Simulation summary

OFR2 run on rhombohedral Cs3K2AgSb2 (R-3m) finished: theoretical min. direct gap = 1.700 eV
hybrid DFT (HSE06) run on rhombohedral ordered Mg0.6Zn0.4S0.6Se0.4 (R3m), uniaxial [1-100] strain of -1.5% finished: theoretical min. direct gap = 3.112 eV
DD-RSH-CAM run on wolframite-type InVO4, under biaxial strain of +3% in the (001) plane, other dimensions fixed finished: theoretical min. direct gap = 3.885 eV
HSE06+D3(BJ) run on trigonal ordered Hf0.5Zr0.5S0.75Se1.25 (P3m1) finished: theoretical min. direct gap = 1.638 eV, hole eff. mass (directional harmonic avg.) = 0.274 m_0
GLLB-SC run on zinc-blende CdSe (F-43m), under biaxial strain of +2.4% in the (110) plane, other dimensions fixed finished: theoretical min. direct gap = 1.171 eV [lab value: unstrained CdSe (sphalerite, F-43m): band gap = 1.7 eV (300 K, direct)]
r2SCAN+D3(BJ) run on monoclinic ordered Zr0.5Ti0.5Br4 (P2) finished: theoretical min. direct gap = 2.159 eV
hybrid DFT (HSE06) run on tetragonal KTlH2Br4 (I422) finished: theoretical min. direct gap = 4.664 eV, hole eff. mass (directional harmonic avg.) = 0.725 m_0
DFT-PBEsol run on MgAgAs-type TiPtGe, uniaxial [111] strain of +1% finished: theoretical min. direct gap = 1.772 eV
GW (G0W0@r2SCAN) run on rhombohedral Sc2ZnSnO6 (R3) finished: theoretical min. direct gap = 5.152 eV
DFT (LDA) run on ZrSn2S5Se (P3m1) finished: theoretical min. direct gap = 1.200 eV
DFT-PBEsol run on cubic Ba2AuSb (Fm-3m) finished: theoretical min. direct gap = 0.854 eV
DD-RSH-CAM run on rhombohedral ordered Mg0.5Hg0.5O (R-3m), uniaxial [0001] strain of -1.2% finished: theoretical min. direct gap = 4.631 eV